{"formula": "Ag2MnSiO4", "sg": "P-3m1, #164", "case": "Pb substitutional on Ag, +3% biaxial strain in the (0001) plane (indexed on the ordered cell), 25% Pb doping", "xc": "PBE+U", "mean density of states in a window of roughly ±0.4 eV centred on EF [states/eV per atom]": 0.208, "spin polarisation near the Fermi level [%]": 56.70, "total magnetic moment per cell [Bohr magnetons]": 6.572, "maximum local spin moment [Bohr magnetons]": 3.475}
{"formula": "HfO2", "sg": "P42/nmc, #137", "case": "neutral Hf self-interstitial, 24-atom supercell", "xc": "HSE06@PBE", "computed width of the largest electronic gap close to EF [eV]": 3.310, "computed gap between the highest occupied and lowest unoccupied levels [eV]": 1.542, "measured": "undoped HfO2 (phase not stated): band gap = 6.0 eV"}